Simulation summary

According to r2SCAN meta-GGA, Ba on Hf's site next to Sr on Hf's site in monoclinic HfO2 (space group P21/c) (charge -2, on the O site with 3 Hf at 2.04 to 2.14 Å, atom: Ba with 8 O at 2.35 to 3.29 Å, part of the defect) has a Bader charge of Ba (ground state) of 1.57 e.